Simulation summary

Formula; Space group; System; Theory; Surface energy γ [J m-2]
Cd5TeS4; I-4m2; (100) surface; r2SCAN+rVV10; 0.5
(101) C₄S₂F₁₂ surface; P2₁/c, no. 14; -; r2SCAN+D4; 0.1
(110) pseudocubic Si₃P₄ surface; P4̄3m, no. 215; -; r2SCAN meta-GGA; 1.0
(100) Fe₆GeB₂ surface; Immm, no. 71; -; r2SCAN meta-GGA; 2.1